{"compound": "initially bare Ge(100), with buckled dimers (p(2×2)), after adsorbing 6.3 I per nm²", "system": "1.28 nm² cell", "method": "r2SCAN+rVV10", "remark": "from a provisional projection", "average back-bond ICOHP to Ge before surface modification (bonds that stay intact, surface Ge that receives 1 added I) [eV]": -4.86, "ICOHP_avg,after of retained Ge–Ge back bonds for surface Ge coordinated by 1 added I [eV]": -4.93}